Calculations on the initial uptake of MoO2Cl2 with no inhibitor on bare Mo(110) versus hydroxylated hexagonal La2O3(0001), with 10.0 OH per nm² (precursor pressure of 10 Pa) with transition-state theory on r2SCAN+rVV10 (no better than guessing on published processes) (remark: this method missed its lab check on sticking probabilities; first steps on ideal surfaces, not a film's selectivity; the slab has a lower form; this approach missed its lab check on selectivity; uptake on La2O3 may be too high; uptake on Mo(110) may be too high) yield a base-10 logarithm of the uptake rate on Mo(110) relative to La$_{2}$O$_{3}$ at 250 °C of 0.0, a base-10 logarithm of the uptake rate on Mo(110) relative to La$_{2}$O$_{3}$ at 400 °C of 0.0 and a base-10 logarithm of the uptake rate on Mo(110) relative to La$_{2}$O$_{3}$ at 550 °C of 0.5.
Calculations on trihydrido(trimethylamine)aluminium adsorbed on a full inhibitor layer of (dimethylamino)trimethylsilane (bound by SiMe3(NMe2) + H* → SiC3H9* + C2H7N; 0.7 per nm²) on methylated amorphous SiO2 (a model of SiOCH), with 2.8 Si-CH3 and 1.4 OH per nm² (1.45 nm² cell, gas at 10 Pa) with transition-state theory on HSE06-D3(BJ)//r2SCAN+rVV10 (remark: not checked against measurements; one patch of a glass that a learned potential made; the slab may have a lower form; with estimated vibrations) yield a log10 θ$_{mol}$,eq (fractional, non-reactive) at 250 °C of -7.4.